Simulation summary

compound	symmetry	system	theory	nearest-neighbor Sr-S distance (charge state 0) [Å]	off-center displacement of Sr (charge state 0) [Å]	nearest-neighbor Sr-S distance (charge state -1) [Å]	off-center displacement of Sr (charge state -1) [Å]
2H-WS2	P63/mmc	Sr on W's site	DD-RSH-CAM	2.62	0.27	2.65	0.02